HSE06 on r2SCAN geometries gives a Zn atom (bonded to 4 O; 3.45 Å from the defect) at an O vacancy (charge 0; the missing O was bonded to 1 In, 1 Ga and 1 Zn; nearest metals In at 2.3 Å, Zn at 2.3 Å, Ga at 2.6 Å, Ga at 2.6 Å and Zn at 3.2 Å) in a-InGaZnO (In:Ga:Zn = 1:4:1) (remark: such values missed their lab check; a learned potential made the glass; it may ionize in a larger cell; includes a lasting rearrangement of the glass) a QCC C_Q for Zn-67 of -5.4 MHz.
HSE06 on r2SCAN geometries predicts that a Zn atom (with a share of the trapped electrons; neighbours O at 1.94 and 1.98 Å; nearest metal Zn at 2.58 Å; 2.56 Å from the defect) at an O vacancy holding one H (charge -1; as H on metal; the missing O was bonded to 1 Ga and 3 Zn; nearest metals Ga at 1.8 Å, Zn at 2.6 Å, Zn at 2.6 Å, Zn at 2.7 Å and Ga at 2.8 Å) in amorphous Ga-Zn oxide (Ga:Zn = 1:1) (remark: such values missed their lab check; a learned potential made the glass; metals trap two of the electrons; includes a lasting rearrangement of the glass) has a QCC C_Q for Zn-67 of 42.2 MHz and an asymmetry parameter of the nuclear quadrupole interaction of 0.56.
DFT (r2SCAN) predicts that a Zn atom (bonded to 4 O; 3.93 Å from the defect) at interstitial H (charge +1; as a hydroxyl; nearest metals Ga at 2.3 Å, Zn at 2.6 Å, Zn at 2.6 Å, Ga at 3.0 Å and Zn at 3.3 Å) in amorphous Ga-Zn mixed oxide with a molar Ga-to-Zn ratio of 2:1 (remark: such values missed their lab check; a learned potential made the glass) has a QCC C_Q for Zn-67 of 24.2 MHz and an asymmetry parameter of the nuclear quadrupole interaction of 0.27.
DFT (r2SCAN) predicts that a Zn atom (bonded to 4 O at 1.87 to 2.10 Å) in a-InGaZnO (In:Ga:Zn = 1:3:2) (sample 6, generated by quenching, no defect introduced) (remark: such values missed their lab check; a learned potential made the glass) has a QCC C_Q for Zn-67 of -26.2 MHz and an asymmetry parameter of the nuclear quadrupole interaction of 0.29.
DFT (r2SCAN) predicts that a Zn atom (bonded to 5 O at 1.98 to 2.20 Å) in amorphous In-Ga-Zn oxide (In:Ga:Zn = 2:1:2) (defect-free, quenched sample 5) (remark: such values missed their lab check; a learned potential made the glass) has a QCC C_Q for Zn-67 of 19.2 MHz and an asymmetry parameter of the nuclear quadrupole interaction of 0.66.
HSE06 on r2SCAN geometries gives a Zn atom (bonded to 4 O; 2.63 Å from the defect) at interstitial H (charge -1; as H on metal; nearest metals Zn at 1.6 Å, In at 2.2 Å, Zn at 2.6 Å, Ga at 2.7 Å and Ga at 3.1 Å) in a-InGaZnO (In:Ga:Zn = 1:3:6) (remark: such values missed their lab check; a learned potential made the glass; usually not the lowest form at this charge; includes a lasting rearrangement of the glass) a QCC C_Q for Zn-67 of -24.8 MHz.
HSE06 on r2SCAN geometries predicts that a Zn atom (bonded to 3 O and 1 H; to 4 O without the defect; 1.81 Å from the defect) at an O vacancy holding one H (charge -1; as H on metal; the missing O was bonded to 2 In, 1 Ga and 1 Zn; nearest metals Zn at 1.8 Å, Ga at 2.0 Å, In at 2.2 Å, In at 2.6 Å and In at 3.3 Å) in a-InGaZnO (In:Ga:Zn = 3:2:1) (remark: such values missed their lab check; a learned potential made the glass; it may ionize in a larger cell; metals trap two of the electrons, and in HSE06 such forms are almost never as stable as charge +1; includes a lasting rearrangement of the glass) has a QCC C_Q for Zn-67 of 29.8 MHz.
HSE06 on r2SCAN geometries predicts that a Zn atom (neighbours O at 1.81, 1.88 and 1.98 Å; nearest metal In at 2.94 Å; 2.48 Å from the defect) at an O vacancy (charge +2; the missing O was bonded to 2 In and 1 Zn; nearest metals In at 2.4 Å, Zn at 2.5 Å, In at 2.6 Å, In at 3.3 Å and In at 3.6 Å) in a-InGaZnO (In:Ga:Zn = 10:1:1) (remark: such values missed their lab check; a learned potential made the glass; the structure isn't a minimum in HSE06; includes a lasting rearrangement of the glass) has a QCC C_Q for Zn-67 of 50.9 MHz and an asymmetry parameter of the nuclear quadrupole interaction of 0.82.
HSE06 on r2SCAN geometries predicts that a Zn atom (bonded to 4 O and 1 H; to 4 O without the defect; 2.20 Å from the defect) at an O vacancy holding two H (charge 0; as two H on metals; the missing O was bonded to 2 Ga and 1 Zn; nearest metals Ga at 1.7 Å, Zn at 2.6 Å, Ga at 2.6 Å, Ga at 3.1 Å and Ga at 3.1 Å) in amorphous In-Ga-Zn oxide (In:Ga:Zn = 1:2:1) (remark: such values missed their lab check; a learned potential made the glass; includes a lasting rearrangement of the glass; the sign means little, as η is near 1) has a QCC C_Q for Zn-67 of -35.1 MHz.
DFT (r2SCAN) predicts that a Zn atom (bonded to 4 O; 2.42 Å from the defect) at an O vacancy holding one H (charge +1; as H on metal; the missing O was bonded to 2 Ga and 1 Zn; nearest metals Ga at 1.8 Å, Ga at 2.2 Å, Zn at 2.4 Å, Ga at 2.9 Å and Ga at 3.1 Å) in amorphous Ga-Zn mixed oxide with a molar Ga-to-Zn ratio of 5:1 (remark: such values missed their lab check; a learned potential made the glass) has a QCC C_Q for Zn-67 of 39.6 MHz and an asymmetry parameter of the nuclear quadrupole interaction of 0.30.
HSE06 on r2SCAN geometries gives a Zn atom (bonded to 4 O; 3.65 Å from the defect) at an O vacancy holding one H (charge -1; as H on metal; the missing O was bonded to 4 Zn; nearest metals Zn at 1.9 Å, Zn at 1.9 Å, Zn at 2.0 Å, Zn at 2.5 Å and In at 3.0 Å) in amorphous In-Zn oxide (In:Zn = 1:5) (remark: such values missed their lab check; a learned potential made the glass; it may ionize in a larger cell; metals trap two of the electrons, and in HSE06 such forms are almost never as stable as charge +1) a QCC C_Q for Zn-67 of 16.0 MHz.
DFT (r2SCAN) predicts that a Zn atom (bonded to 4 O; 3.83 Å from the defect) at interstitial H (charge -1; as H on metal; nearest metals Zn at 1.7 Å, Zn at 1.8 Å, Zn at 2.8 Å, Zn at 3.3 Å and Zn at 3.4 Å) in amorphous Ga-Zn mixed oxide with a molar Ga-to-Zn ratio of 1:5 (remark: such values missed their lab check; a learned potential made the glass; usually not the lowest form at this charge; the sign means little, as η is near 1) has a QCC C_Q for Zn-67 of 25.6 MHz and an asymmetry parameter of the nuclear quadrupole interaction of 0.99.
HSE06 on r2SCAN geometries gives a Zn atom (bonded to 4 O; 2.65 Å from the defect) at interstitial H (charge -1; as a hydroxyl; nearest metals Zn at 2.2 Å, Zn at 2.4 Å, Zn at 2.5 Å, Zn at 2.6 Å and Zn at 2.7 Å) in amorphous Ga-Zn mixed oxide with a molar Ga-to-Zn ratio of 1:2 (remark: such values missed their lab check; a learned potential made the glass; metals trap two of the electrons, and in HSE06 such forms are almost never as stable as charge +1; includes a lasting rearrangement of the glass) a QCC C_Q for Zn-67 of 18.4 MHz.
DFT (r2SCAN) gives a Zn atom (bonded to 4 O; 3.79 Å from the defect) at an O vacancy (charge +2; the missing O was bonded to 2 In and 2 Zn; nearest metals Zn at 2.3 Å, In at 2.3 Å, In at 2.4 Å, Zn at 2.9 Å and Zn at 3.2 Å) in amorphous In-Ga-Zn oxide (In:Ga:Zn = 1:1:2) (remark: such values missed their lab check; a learned potential made the glass; includes a lasting rearrangement of the glass) a QCC C_Q for Zn-67 of -27.0 MHz and an asymmetry parameter of the nuclear quadrupole interaction of 0.86.
HSE06 on r2SCAN geometries predicts that a Zn atom (bonded to 4 O; 2.03 Å from the defect) at an O vacancy (charge +2; the missing O was bonded to 5 Zn; nearest metals Zn at 2.0 Å, Zn at 2.1 Å, Zn at 2.1 Å, Zn at 2.5 Å and Zn at 2.5 Å) in amorphous In-Zn mixed oxide with a molar In-to-Zn ratio of 1:2 (remark: such values missed their lab check; a learned potential made the glass; includes a lasting rearrangement of the glass) has a QCC C_Q for Zn-67 of -21.2 MHz.
HSE06 on r2SCAN geometries predicts that a Zn atom (bonded to 4 O and 1 H; to 4 O without the defect; 2.18 Å from the defect) at an O vacancy with one H 2.6 Å away (charge -1; as H on metal; the missing O was bonded to 3 In and 1 Zn; the metals nearest to the vacant site are In at 1.8 Å, Zn at 2.3 Å, In at 2.3 Å, In at 2.6 Å and Zn at 2.8 Å) in a-InGaZnO (In:Ga:Zn = 2:1:3) (remark: such values missed their lab check; a learned potential made the glass; it may ionize in a larger cell; metals trap two of the electrons, and in HSE06 such forms are almost never as stable as charge +1) has a QCC C_Q for Zn-67 of -15.0 MHz.
DFT (r2SCAN) predicts that a Zn atom (bonded to 4 O; 3.94 Å from the defect) at an O vacancy holding two H (charge +2; as one H on metal and a hydroxyl; the missing O was bonded to 3 In; nearest metals In at 1.9 Å, In at 2.3 Å, In at 2.7 Å, Zn at 3.3 Å and Zn at 3.4 Å) in amorphous In-Zn mixed oxide with a molar In-to-Zn ratio of 1:1 (remark: such values missed their lab check; a learned potential made the glass; includes a lasting rearrangement of the glass) has a QCC C_Q for Zn-67 of 35.1 MHz and an asymmetry parameter of the nuclear quadrupole interaction of 0.21.
HSE06 on r2SCAN geometries gives a Zn atom (bonded to 4 O; 2.46 Å from the defect) at an O vacancy holding one H (charge -1; as H on metal; the missing O was bonded to 1 Ga and 2 Zn; nearest metals Zn at 1.4 Å, Ga at 1.8 Å, Zn at 2.0 Å, Zn at 3.4 Å and In at 3.6 Å) in amorphous In-Ga-Zn oxide (In:Ga:Zn = 1:1:4) (remark: such values missed their lab check; a learned potential made the glass; it may ionize in a larger cell; metals trap two of the electrons, and in HSE06 such forms are almost never as stable as charge +1) a QCC C_Q for Zn-67 of -15.1 MHz.
DFT (r2SCAN) predicts that a Zn atom (bonded to 5 O; to 4 O without the defect; 3.25 Å from the defect) at an O vacancy with one H 2.3 Å away (charge -1; as H on metal; the missing O was bonded to 1 In and 2 Ga; the metals nearest to the vacant site are Ga at 1.5 Å, Zn at 1.6 Å, Zn at 2.3 Å, Ga at 2.5 Å and Ga at 3.0 Å) in amorphous InGaZnO4 (remark: such values missed their lab check; a learned potential made the glass; metals trap two of the electrons, and in HSE06 such forms are almost never as stable as charge +1) has a QCC C_Q for Zn-67 of 15.6 MHz and an asymmetry parameter of the nuclear quadrupole interaction of 0.84.
HSE06 on r2SCAN geometries gives a Zn atom (bonded to 5 O; to 4 O without the defect; 2.62 Å from the defect) at interstitial H (charge -1; as a hydroxyl; nearest metals Zn at 2.5 Å, Zn at 2.6 Å, In at 2.7 Å, In at 2.8 Å and In at 2.9 Å) in amorphous In-Zn mixed oxide with a molar In-to-Zn ratio of 2:1 (remark: such values missed their lab check; a learned potential made the glass; metals trap two of the electrons, and in HSE06 such forms are almost never as stable as charge +1; includes a lasting rearrangement of the glass) a QCC C_Q for Zn-67 of -33.9 MHz.
LAK on r2SCAN geometries gives a Zn atom (bonded to 4 O; 2.59 Å from the defect) at an O vacancy with one H 3.7 Å away (charge -1; as H on metal; the missing O was bonded to 2 In and 2 Zn; the metals nearest to the vacant site are Zn at 1.8 Å, In at 2.0 Å, Zn at 2.3 Å, In at 2.7 Å and In at 3.4 Å) in amorphous In-Ga-Zn oxide (In:Ga:Zn = 5:1:6) (remark: such values missed their lab check; a learned potential made the glass; it may ionize in a larger cell; metals trap two of the electrons, and in HSE06 such forms are almost never as stable as charge +1) a QCC C_Q for Zn-67 of 21.3 MHz.
DFT (r2SCAN) predicts that a Zn atom (bonded to 4 O at 1.96 to 2.05 Å) in a-InGaZnO (In:Ga:Zn = 5:1:3) (sample 6, generated by quenching, no defect introduced) (remark: such values missed their lab check; a learned potential made the glass) has a QCC C_Q for Zn-67 of -20.4 MHz and an asymmetry parameter of the nuclear quadrupole interaction of 0.68.
HSE06 on r2SCAN geometries gives a Zn atom (neighbours O at 1.91, 1.99 and 2.07 Å; H at 1.62 Å; nearest metal Zn at 2.74 Å; 1.62 Å from the defect) at interstitial H (charge -1; as H on metal; nearest metals Zn at 1.6 Å, Zn at 1.7 Å, Zn at 2.0 Å, Zn at 2.6 Å and Zn at 3.4 Å) in amorphous In-Zn mixed oxide with a molar In-to-Zn ratio of 1:3 (remark: such values missed their lab check; a learned potential made the glass; usually not the lowest form at this charge; the sign means little, as η is near 1) a QCC C_Q for Zn-67 of -19.7 MHz and an asymmetry parameter of the nuclear quadrupole interaction of 0.99.
DFT (r2SCAN) gives a Zn atom (bonded to 4 O at 1.92 to 2.19 Å) in amorphous In-Zn mixed oxide with a molar In-to-Zn ratio of 5:1 (sample 4, generated by quenching, no defect introduced) (remark: such values missed their lab check; a learned potential made the glass) a QCC C_Q for Zn-67 of 40.0 MHz and an asymmetry parameter of the nuclear quadrupole interaction of 0.58.